ZrMn<sub>2</sub>O<sub>6</sub> (space group P-31m, no. 162), at 10 GPa / r2SCAN+rVV10 (remark: not the ground state) / volume 9.9 Å³/atom
Ti<sub>7</sub>TaC<sub>4</sub> (space group R3m, no. 160) / optB88-vdW / volume 13.4 Å³/atom
Au<sub>3</sub>Sn<sub>6</sub>Bi<sub>2</sub>Sb (space group C2/m, no. 12) / PET-OMat-S (machine-learned potential) / bulk modulus 56 GPa
rhombohedral Ba2AgN (space group R3m) / DFT-r2SCAN / hole mass (harmonic mean over directions) 0.762 m_e